TiSi2O6 (space group C2), (001) biaxial strain, ε = -0.75%; GGA-PBE; reciprocal of the direction-averaged inverse hole effective mass: 2.622 m_0; E_strain: 0.558 meV atom⁻¹; average in-plane normal stress (+ tensile, − compressive): -0.473 GPa
ScAlN2 (space group R-3m), (0001) biaxial strain, ε = -1%; GGA-PBE; reciprocal of the direction-averaged inverse hole effective mass: 0.457 m_0; E_strain: 3.380 meV atom⁻¹; average in-plane normal stress (+ tensile, − compressive): -5.528 GPa
La2GeSiO7 (space group Cm); r²SCAN (remark: doubtful); reciprocal of the direction-averaged inverse hole effective mass: 1.641 m_0
K5NaS3 (space group P-62m); DFT-LDA (remark: doubtful); reciprocal of the direction-averaged inverse hole effective mass: 0.684 m_0
Y2ScAlO6 (space group P4/mmm); LAK (remark: doubtful); reciprocal of the direction-averaged inverse hole effective mass: 0.737 m_0
WSeTe (space group P-6m2), (0001) biaxial strain, ε = +3%; GLLB-SC (remark: doubtful); reciprocal of the direction-averaged inverse hole effective mass: 0.543 m_0
Ag2PbP2O7 (space group P-1), -3% [100] uniaxial strain; GGA-PBEsol (remark: doubtful); reciprocal of the direction-averaged inverse hole effective mass: 2.840 m_0
Mg3SeTe2 (space group P3m1); MS2; reciprocal of the direction-averaged inverse hole effective mass: 0.521 m_0